SG4 predicts that tetragonal silver antimonide Ag₈Sb [I4/mmm] has a density of states within about 0.2 eV of the Fermi energy of 0.280 states/eV per atom.